Simulation summary

Q: What does revPBE+D3(BJ) give for KCaCO3F (space group P-6m2)?
A: The computed direct band gap is 4.706 eV.

Task: estimate the PBE result for Mg6ZnS7 (space group R-3m) (-1.5% uniaxial strain along [0001]).
Answer: computed direct band gap 2.264 eV